Calculated properties

At the r2SCAN level, the Zn-S pair (Zn(Ga)–S(As)) in zinc-blende GaAs (F-43m) (in the q = 0 charge state) (remark: such values missed their lab check; one k-point can split like atoms by about 0.3 eV) shows an initial-state As 3d binding-energy shift from the perfect crystal (mean over 3 atoms 3.1 Å from the defect's centre) of -0.30 eV, an initial-state As 3d binding-energy shift from the perfect crystal (mean over 5 atoms 4.2 Å from the defect's centre) of 0.07 eV and an initial-state As 3d binding-energy shift from the perfect crystal (mean over 3 atoms 5.0 Å from the defect's centre) of 0.10 eV.